{"compound": "Ti2PbBaO6", "space_group": "I4mm", "method": "RPBE", "remark": "doubtful: it includes the strain energy of another functional's geometry", "alloy formation enthalpy from the P4mm parent compounds PbTiO3 and BaTiO3 [meV/atom]": 2.766}